First-principles data

Q: What does LDA give for Al8Se7S in P3m1?
A: The energy of formation is -0.75 eV per atom.

Task: estimate the PBE+D3(BJ) result for NaIn in R-3m, no. 166.
Answer: energy of formation -0.07 eV per atom

Task: estimate the SevenNet-0 (machine-learned potential) result for Mo3Sn in P63/mmc, no. 194.
Answer: energy of formation 0.03 eV per atom

Q: What does AM05 give for Cd4HfSnO8 in P2/m, no. 10 (remark: doubtful: it includes the strain energy of another functional's geometry)?
A: The energy of formation is -1.65 eV per atom.

Task: estimate the PBE result for AgCu3Ru2S6 in C2/m, no. 12.
Answer: energy of formation -0.11 eV per atom

Q: What does PBEsol give for hexagonal Ni2In in P63/mmc?
A: The energy of formation is -0.05 eV per atom.

Q: What does MACE-MPA-0 (machine-learned potential) give for IrPtGeSi in Pm, no. 6?
A: The energy of formation is -0.55 eV per atom.

Task: estimate the r²SCAN result for ordered PbGe0.75Sn0.25 in P3m1, no. 156 (remark: doubtful: it includes the strain energy of another functional's geometry).
Answer: energy of formation 0.24 eV per atom